* Co2Ga2Se5 (space group P-3m1, no. 164): HSE06 calculated energy band gap 0.0 eV
* orthorhombic yttrium orthochromite, uniaxial strain ε = +0.8% along [100]: PET-OMat-S (machine-learned potential) (remark: not the ground state) elastic strain energy 0.524 meV per atom, longitudinal stress in uniaxial tension (+) or compression (−) 1.825 GPa